Cu2Ni9Fe (space group P4/mmm) (+2.4% uniaxial strain along [001]) was studied in LAK, where its magnetic moment per atom equals 0.8 Bohr magnetons per atom.
GaIrRuCr (space group R3m) (+2% uniaxial strain along [1-100], other dimensions held) was studied in HSEsol, where its maximum atom-resolved spin moment equals 2.692 μ_B.